r2SCAN+rVV10 predicts that a Cl atom (in BCl2; bonded to B) of the adsorbed product of the step BCl3 → BCl2* + Cl* on bare Pt(111) (coverage 0.94 per nm²) (remark: the program warned about the relaxation's electronic state; the product may have lower forms) has a bond length Cl-B of 1.78 Å and a height above the adsorbate-free surface's top heavy atom of 3.0 Å.